DFT results

Ca4Co3Ir3Pb2 (space group R-3m), +3% (0001) biaxial strain; LAK; magnetic moment: 0.4 μ_B/atom
Ni5Ge (space group C2/m), -1% (100) biaxial strain; DFT (r2SCAN); magnetic moment: 0.3 μ_B/atom
PuRhIn (space group P-62m); DFT-PBEsol (remark: not the ground state); magnetic moment: 1.7 μ_B/atom
Mg2NiGaO6 (space group R3), +0.5% (0001) biaxial strain; DFT (r2SCAN); magnetic moment: 0.1 μ_B/atom
La2FeO4 (space group I4/mmm); DFT (LDA); magnetic moment: 0.4 μ_B/atom
InNi4 (space group Immm), spins alternating (010) planes; DFT (r2SCAN); magnetic moment: 0.0 μ_B/atom
MnZn3Te4 (space group R3m), 120° spin-spiral state; LDA+U; magnetic moment: 0.0 μ_B/atom
Co5Al7 (space group Amm2), +1.5% shear strain between [100] and [010]; DFT (r2SCAN); magnetic moment: 0.3 μ_B/atom
Mn3Pt (space group P-4m2), ε_[100] = -0.8%, uniaxial; DFT-PBEsol; magnetic moment: 0.0 μ_B/atom
Li5MnPt6 (space group Immm), spins ferromagnetic; optPBE-vdW; magnetic moment: 0.3 μ_B/atom
ScNiCr2O6 (space group R3), ε_[11-20] = -2.4%, uniaxial; DFT (r2SCAN); magnetic moment: 0.3 μ_B/atom
FeAlSn (space group I4mm); PBEsol+SOC; magnetic moment: 0.3 μ_B/atom
C6H16CoN10O8 (space group P-1), +1.2% (001) biaxial strain; HSE06+D3; magnetic moment: 0.1 μ_B/atom
Zr4Ir2Co (space group R-3m); DFT-PBEsol; magnetic moment: 0.1 μ_B/atom
SnReS2Se2 (space group P-3m1); MVS; magnetic moment: 0.5 μ_B/atom
KRbNaHoF6 (space group F-43m); DFT (r2SCAN); magnetic moment: 0.4 μ_B/atom
Cu3P2O8 (space group P-1); DFT (r2SCAN) (remark: not the ground state; doubtful: two programs disagree under PBEsol); magnetic moment: 0.2 μ_B/atom
PbNiC2O6 (space group R-3m); DFT-PBEsol; magnetic moment: 0.2 μ_B/atom
Co10NiPtAl4 (space group Imm2), -4.5% uniaxial strain along [100]; DFT-PBEsol; magnetic moment: 0.8 μ_B/atom
GdPd2Ga3 (space group P6/mmm), at the lattice parameters of GdPd2Al3; DFT-PBEsol; magnetic moment: 1.2 μ_B/atom
Cs2NaMnH6 (space group P-3m1), +1.5% (0001) biaxial strain; DFT-PBEsol; magnetic moment: 0.2 μ_B/atom
RePtS3Se (space group P3m1); rVV10; magnetic moment: 0.1 μ_B/atom
VCo4Al3 (space group P4/mmm); DFT (LDA); magnetic moment: 0.0 μ_B/atom
ordered FeS0.25Te0.75 (space group P4mm), +4.5% biaxial strain parallel to (001), zero out-of-plane strain; MGGAC; magnetic moment: 1.4 μ_B/atom